Calculated properties

At the r2SCAN+rVV10 level, amorphous Si38.3O32.1N29.6 (remark: a learned potential made the glass) shows a density of 2.77 g/cm³.
According to r²SCAN, amorphous zirconium-copper-molybdenum-nitrogen (31 at.% Zr, 27 at.% Cu, 26 at.% Mo and 16 at.% N) (remark: a learned potential made the glass; this method failed its lab check) has a total thermal conductivity at 300 K of 4.54 W/(m K), an electronic thermal conductivity at 300 K of 3.92 W/(m K) and a vibrational thermal conductivity at 300 K of 0.63 W/(m K).
At the r2SCAN+rVV10 level, amorphous Hf19.8La12.4Si3.2O64.6 (remark: a learned potential made the glass) shows a harmonic heat capacity (500 K) of 0.351 J/(g K) and a harmonic heat capacity (600 K) of 0.362 J/(g K).
According to r2SCAN+rVV10, a-Al0.55Hf0.35Si0.1O1.725 (remark: a learned potential made the glass) has a mean Born charge (Al) of 2.94 e, a mean Born charge (Hf) of 4.66 e, a mean Born charge (O) of -2.08 e and a mean Born charge (Si) of 3.40 e.
According to r2SCAN+rVV10, amorphous Al40Ta37Zr18Si5 oxide (remark: a learned potential made the glass) has a harmonic heat capacity (500 K) of 0.502 J/(g K) and a harmonic heat capacity (600 K) of 0.524 J/(g K).
According to r2SCAN+rVV10, amorphous Bi59La41 oxide (remark: a learned potential made the glass) has a density of 7.358 g/cm³, a Young's modulus of 50.966 GPa, a mean coordination of the cations of 5.465, a mean bond length of 2.350 Å and a formation energy of -2.269 eV/atom.
At the HSE06 level, oxygen-site sulfur in amorphous La2Hf2O7 (site average) (remark: this method failed its lab check; a learned potential made the glass) shows a transition level above valence band (+2/+1) of 2.77 eV, a transition level below conduction band (+2/+1) of 2.56 eV, a transition level above valence band (+1/0) of 1.34 eV, a transition level below conduction band (+1/0) of 3.99 eV, a transition level above valence band (0/-1) of 4.82 eV and a transition level below conduction band (0/-1) of 0.51 eV.
According to r2SCAN+rVV10, amorphous Al13.3Mg12.4Si12Zr6.6O27.8N27.8 (remark: a learned potential made the glass) has a Cahill-Pohl minimum thermal conductivity at 300 K of 1.3 W/(m K), a Cahill-Pohl minimum thermal conductivity at high temperature of 1.7 W/(m K), a longitudinal speed of sound of 7.62 km/s and a transverse speed of sound of 4.12 km/s.
At the r2SCAN+rVV10 level, amorphous germanium-selenium (5 at.% Ge and 95 at.% Se) (remark: a learned potential made the glass) shows a harmonic heat capacity (500 K) of 0.312 J/(g K) and a harmonic heat capacity (600 K) of 0.313 J/(g K).
At the r2SCAN+rVV10 level, amorphous Si21.4B7.3Zr5.9O65.5 (remark: a learned potential made the glass) shows an electronic dielectric constant of 2.44 and a static dielectric constant of 5.26.
At the HSE06 level, Au on Ti's site in amorphous TiO2 (mean over sites) (remark: this method failed its lab check; a learned potential made the glass; only 2 of 6 sites gave a value) shows an effective correlation energy U (charge -1) of 1.76 eV.
At the r2SCAN+rVV10 level, amorphous Si31.4P1.7O66.9 (remark: a learned potential made the glass) shows a density of 2.238 g/cm³, a Young's modulus of 61.748 GPa, a mean coordination of the cations of 3.995, a mean bond length of 1.619 Å and a formation energy of -2.909 eV/atom.